r2SCAN and r2SCAN+rVV10 predicts that AlScTe3 (Ama2) has a largest component of the Pockels tensor of 2.58 pm/V, a maximum electro-optic figure of merit n³r of 66.8 pm/V and a maximum electro-optic figure of merit n³r/ε (ε along the field) of 4.80 pm/V.

r2SCAN predicts that Ag2MgS4Si (I-4) has a largest component of the Pockels tensor of 1.98 pm/V, a maximum electro-optic figure of merit n³r of 23.8 pm/V and a maximum electro-optic figure of merit n³r/ε (ε along the field) of 3.12 pm/V.

r2SCAN gives Ba2Si3O8 (P21) a largest component of the Pockels tensor of 0.24 pm/V, a maximum electro-optic figure of merit n³r of 1.07 pm/V and a maximum electro-optic figure of merit n³r/ε (ε along the field) of 0.14 pm/V.

r2SCAN gives 15R-zinc(II) sulfide (R3m) a largest component of the Pockels tensor of 1.98 pm/V, a maximum electro-optic figure of merit n³r of 25.3 pm/V and a maximum electro-optic figure of merit n³r/ε (ε along the field) of 2.90 pm/V.